| Crystal | Space group | System | Functional | Remark | Result |
|---|---|---|---|---|---|
| ordered AlP₀.₅As₀.₅ | R3m, #160 | - | GW (G0W0@LDA) | - | calculated smallest direct gap 2.574 eV |
| ordered Mg₀.₂Cd₀.₈O | Cm, #8 | [010] axis strained uniaxially by +2% | DFT-r2SCAN | - | energy relative to the unstrained cell 1.057 meV/atom; uniaxial stress, positive in tension 1.081 GPa |
| AuBr | - | freestanding sheet | HSEsol | - | calculated smallest direct gap 2.988 eV |
| Cd₂BeSeTe₂ | P3m1, #156 | - | PET-OMat-S+D3(BJ) (machine-learned potential) | - | volume 28.1 Å³/atom |
| LiMn₂S₄ | Fd3̄m, #227 | [110] axis strained uniaxially by -2.25% | SevenNet-0 (machine-learned potential) | - | volume 17.0 Å³/atom |
| TaMo₂CrN₄ | P3m1, #156 | under 9 GPa | DFT-PBEsol | doubtful | volume 9.4 Å³/atom |
| Rb2KMnF7 | P4/mbm | - | DFT-r2SCAN | - | net moment 0.27 μB/atom |
| SnWO₅ | Pm, #6 | uniaxially strained by +2.4% along [100], zero transverse strain | DFT-PBE | - | energy relative to the unstrained cell 3.506 meV/atom; uniaxial stress, positive in tension 3.015 GPa |
| ZrV₅CN₅ | P3m1, #156 | biaxially strained by +2% in the (0001) plane, cell otherwise fixed | GFN1-xTB (tight binding) | doubtful: it relaxed to a cell whose proportions differ from the given one's by over 8% | energy relative to the unstrained cell 13.30 meV/atom; mean in-plane stress, positive in tension 9.141 GPa |
| Gd₂O₂Te | I4/mmm, #139 | using the La₂O₂Te cell parameters | DFT-PBEsol | - | largest spin moment on one atom 6.888 μB |
| ScVSi₂ | Pmc2₁, #26 | [001] axis strained uniaxially by +4.5% | DFT-PBEsol | - | lattice constant a 3.589 Å; lattice constant b 4.984 Å; lattice constant c 6.846 Å; density 4.125 g/cm³; mean distance to the nearest neighbour 2.480 Å; shortest distance from V to its first shell of neighbours 2.601 Å |
| ordered Sr₀.₅Ca₀.₅SnO₃ | Fm3̄m, #225 | - | DFT-PBEsol | - | energy of formation -2.18 eV/atom |